First-principles data

| Crystal | Case | Functional | Remark | Mean segregation energy per solute atom from the most favorable site in bulk Ru, negative if bound [eV] |
|---|---|---|---|---|
| N at the asymmetric 70° grain boundary (10 -6 -4 1)/(8 -6 -2 -9) in hcp Ru | lowest arrangement found, 3.97 solute atoms per nm² | r²SCAN | not checked against measurements; the solute changed the boundary's structure; a lower structure may exist | -2.00 |